formula, symmetry, theory, enthalpy of formation [eV/atom]
La2O2Zn, "I4/mmm, no. 139", r2SCAN, -2.49
As2CsPa, "P-3m1, no. 164", r2SCAN, -0.96
BaSnN2, P4/nmm, r2SCAN, -0.36
Eu3Ag2, R-3, r2SCAN, -0.25